Calculated properties

ordered Cd0.5Zn0.5S (space group P-4m2)
functional: GGA-PBEsol
remark: without LO-TO splitting
top zone-centre optical mode: 305 cm⁻¹